r2SCAN+rVV10 gives Ca-substituted ZnO in the layered hexagonal phase, kept flat, with Ca at 25% cation-site occupancy (zero external stress, random alloy modelled by one Zn$_{36}$Ca$_{12}$O$_{48}$ SQS) (remark: the same calculation in HSE06 missed its lab check) a calculated bandgap (counting any defect levels) of 1.84 eV.
HSE06 on r2SCAN+rVV10 geometries predicts that Ce-doped antipolar orthorhombic Pbca HfO$_{2}$ with 18.8% of the cation sites occupied by Ce (zero external stress, random alloy modelled by one Hf$_{26}$Ce$_{6}$O$_{64}$ SQS) (remark: not checked against measurements) has a calculated bandgap (counting any defect levels) of 3.90 eV.